Simulation summary

| Formula | Space group | System | Method | Remark | Bulk modulus B_0 [GPa] | observed |
|---|---|---|---|---|---|---|
| CdAl2Te4 | P-42m | on the lattice of ZnAl2Te4 | PET-OMAD-S (machine-learned potential) | - | 42 | - |
| orthorhombic AgSbTe2 | No. 65 | - | WC | - | 66 | AgSbTe2 (Fm-3m): bulk modulus 45 GPa |
| orthorhombic Na2AuBi | No. 63 | - | PBEsol | - | 27 | - |
| TiTa2Al2 | P4/mbm | on the lattice of TiMo2Al2 | PBEsol | - | 221 | - |
| tetragonal AlTi4W5 | No. 123 | - | r2SCAN | - | 199 | - |
| Ir3Si4 | C2/m | - | SevenNet-l3i5 (machine-learned potential) | - | 183 | - |
| monoclinic PdCo6 | No. 12 | - | PET-OMat-S (machine-learned potential) | - | 180 | - |
| monoclinic SnPtO4 | No. 10 | - | SevenNet-l3i5 (machine-learned potential) | doubtful | 199 | - |
| Au2Pb3 | P63/mmc | - | PBEsol | - | 67 | - |
| tetragonal Nb5Co2 | No. 139 | - | MACE-MPA-0 (machine-learned potential) | - | 204 | - |
| orthorhombic CsMg3CdP3 | No. 25 | - | PET-OMat-S (machine-learned potential) | - | 28 | - |
| Fe3CoPt4 | P4/mmm | - | EAM (force field) | - | 218 | - |
| rhombohedral Cu3Se2 | No. 155 | - | r2SCAN | - | 77 | - |
| Sr2TaNbN2O4 | P4bm | - | MACE-MPA-0 (machine-learned potential) | - | 140 | - |
| tetragonal Ni4BPb | No. 123 | - | PET-OMat-S (machine-learned potential) | - | 137 | - |
| tetragonal Fe2CrCSn | No. 123 | - | PBEsol | - | 196 | - |